{"compound": "orthorhombic SnC6Si", "space_group": "Amm2", "system": "uniaxial [010] strain of +1%", "method": "r2SCAN+rVV10", "E(ε) − E(0) [meV atom⁻¹]": 0.070, "longitudinal stress in uniaxial tension (+) or compression (−) [GPa]": 0.210}
{"compound": "alpha-quartz GeO2", "space_group": "P3121", "system": "uniaxial [1-100] strain of +0.75%", "method": "PET-MAD-S 1.6 (machine-learned potential)", "E(ε) − E(0) [meV atom⁻¹]": 0.120, "longitudinal stress in uniaxial tension (+) or compression (−) [GPa]": 0.361}
{"compound": "trigonal HgInTeI", "space_group": "P3m1", "system": "ε_biax = -1.6% in the (0001) plane", "method": "r2SCAN+D3(BJ)", "E(ε) − E(0) [meV atom⁻¹]": 2.930, "average in-plane stress (σ_xx + σ_yy)/2 (tensile > 0) [GPa]": -0.814}
{"compound": "BaZnSb2", "space_group": "P4/nmm", "system": "+2.4% biaxial strain in the (001) plane", "method": "r²SCAN", "E(ε) − E(0) [meV atom⁻¹]": 9.203, "average in-plane stress (σ_xx + σ_yy)/2 (tensile > 0) [GPa]": 1.970}
{"compound": "La2Ni4ZnGa3", "space_group": "P-4m2", "system": "+1.2% uniaxial strain along [110]", "method": "PBEsol", "remark": "doubtful", "E(ε) − E(0) [meV atom⁻¹]": 0.006}
{"compound": "monoclinic Hf5Zr3N8", "space_group": "P2/m", "system": "ε_biax = -1.5% in the (001) plane", "method": "MACE-MPA-0 (machine-learned potential)", "E(ε) − E(0) [meV atom⁻¹]": 7.100, "average in-plane stress (σ_xx + σ_yy)/2 (tensile > 0) [GPa]": -6.481}
{"compound": "SnPb7Se4Te4", "space_group": "Pm", "system": "-2.4% biaxial strain in the (010) plane", "method": "r2SCAN+rVV10", "E(ε) − E(0) [meV atom⁻¹]": 10.49, "average in-plane stress (σ_xx + σ_yy)/2 (tensile > 0) [GPa]": -2.343}
{"compound": "MnNi6Ga", "space_group": "P4/mmm", "system": "-2.4% uniaxial strain along [001], other dimensions held", "method": "SevenNet-0 (machine-learned potential)", "E(ε) − E(0) [meV atom⁻¹]": 3.998, "longitudinal stress in uniaxial tension (+) or compression (−) [GPa]": -4.935}
{"compound": "trigonal Ga5AlAs4Sb2", "space_group": "P3m1", "system": "ε_biax = -1.2% in the (0001) plane", "method": "PET-OMat-S (machine-learned potential)", "E(ε) − E(0) [meV atom⁻¹]": 3.001, "average in-plane stress (σ_xx + σ_yy)/2 (tensile > 0) [GPa]": -1.567}
{"compound": "tetragonal Fe2Ni3Cu", "space_group": "P4/mmm", "system": "ε_biax = +0.75% in the (110) plane", "method": "SevenNet-0 (machine-learned potential)", "E(ε) − E(0) [meV atom⁻¹]": 0.480, "average in-plane stress (σ_xx + σ_yy)/2 (tensile > 0) [GPa]": 0.910}
{"compound": "orthorhombic SnSi4Ge5", "space_group": "Imm2", "system": "+6.75% shear deformation between [100] and [001]", "method": "r²SCAN", "E(ε) − E(0) [meV atom⁻¹]": 21.89, "shearing stress (τ) [GPa]": 4.557}
{"compound": "B27 TiSi", "system": "+1.5% shear deformation between [010] and [001]", "method": "PET-OMAD-S (machine-learned potential)", "E(ε) − E(0) [meV atom⁻¹]": 0.883, "shearing stress (τ) [GPa]": 1.299}
{"compound": "orthorhombic IrSn4", "space_group": "Ccce", "system": "uniaxial [001] strain of -2%", "method": "PET-OMat-S (machine-learned potential)", "E(ε) − E(0) [meV atom⁻¹]": 2.106, "longitudinal stress in uniaxial tension (+) or compression (−) [GPa]": -1.378}
{"compound": "hexagonal Ba3SrNb2O9", "space_group": "P63/mmc", "system": "ε_biax = +3% in the (0001) plane", "method": "SevenNet-l3i5 (machine-learned potential)", "E(ε) − E(0) [meV atom⁻¹]": 14.53, "average in-plane stress (σ_xx + σ_yy)/2 (tensile > 0) [GPa]": 4.358}
{"compound": "orthorhombic MgCu2O3", "space_group": "Pmmn", "system": "+1% strain along [100], no Poisson relaxation", "method": "optPBE-vdW", "E(ε) − E(0) [meV atom⁻¹]": 0.724, "longitudinal stress in uniaxial tension (+) or compression (−) [GPa]": 2.691}
{"compound": "rhombohedral Ti3Si4C7", "space_group": "R3m", "system": "ε_biax = +0.8% in the (0001) plane", "method": "SevenNet-l3i5+D3(BJ) (machine-learned potential)", "E(ε) − E(0) [meV atom⁻¹]": 1.519, "average in-plane stress (σ_xx + σ_yy)/2 (tensile > 0) [GPa]": 2.671}